DFT results

formula	symmetry	theory	result
RhNiSr2O6	I4/m	r²SCAN+U	elastic modulus c16 -2.0 GPa
Na2Ni(CN)4·3H2O	P-1	r²SCAN+rVV10	formation energy -0.56 eV/atom
YCa2Se3	P-3m1	r²SCAN+rVV10	dNN(Y–Se) 2.90 angstrom; dNN(Ca–Se) 2.92 angstrom
AlGaIrCo	P4mm	r2SCAN meta-GGA	formation energy -0.56 eV/atom
C16H13NO2S	Cc	r²SCAN+rVV10	mean C Bader volume 9.7 Å³; mean H Bader volume 6.2 Å³; mean O Bader volume 14.7 Å³; mean N Bader volume 22.1 Å³; mean S Bader volume 26.3 Å³
MnCu6La4S10	P-1	r2SCAN meta-GGA	slope of Eg versus pressure -3.5 meV/GPa; calculated volumetric deformation potential of the energy gap 0.27 eV; calculated change in the smallest direct energy gap per unit volumetric strain -0.41 eV; d ln μ/d ln V of the magnetic moment μ 0.06; hydrostatic bulk modulus 78.0 GPa
Ag2PdAlF6	P-1	r2SCAN meta-GGA	average spin moment ms per Pd site including the moments it induces 1 μ_B
ZrCrAgS4	P21/m	r2SCAN meta-GGA	magnetic moment per atom 0.41 μB per atom